We ran r²SCAN+rVV10//rev-vdW-DF2 on the dissociation of adsorbed Al(CH$_{3}$)$_{3}$ into adsorbed Al(CH$_{3}$)$_{2}$ and CH$_{3}$ on the Al/Ir-terminated IrAl(110) surface bearing 9.8 F atoms per nm² (1.02 nm² cell) (remark: the same calculation in rev-vdW-DF2 missed its lab check on clean surfaces' barriers; the layer has a lower arrangement that the search missed; the surface itself rearranges; the layer rearranges into a higher form than its reference, and a lower one may exist; the search may have missed a lower arrangement of the layer; may include a further rebuilding of the surface; an earlier saddle may be higher) and found that its transition-state energy relative to the gas-phase reactant is -2.89 eV. When an As$_{N}$-F$_{N}$ pair in wurtzite gallium nitride (net spin 0 μB at charge +2 and 1 μB at charge +1, in a metastable form at charge +2) is calculated with DD-r²SCAN (remark: one charge is never the lowest (negative U); such values missed their lab check), the vertical photoionization energy for electron emission from charge state +1 is 2.53 eV and the vertical emission energy for recombination of a valence band hole with the defect in charge state +1 is 1.16 eV.